Simulation summary

With r2SCAN meta-GGA, we obtain for hexagonal GaNiY (space group No. 189) a real permittivity ε′ at 633 nm of 3.1 and an ε_2 at 633 nm of 21.
Calculations on orthorhombic VMgCuO4 (space group No. 63) with r2SCAN meta-GGA yield a mean atoms-in-molecules (AIM) charge on Cu of 0.83 e, a mean atoms-in-molecules (AIM) charge on Mg of 1.77 e, a mean atoms-in-molecules (AIM) charge on V of 2.21 e and a mean atoms-in-molecules (AIM) charge on O of -1.20 e.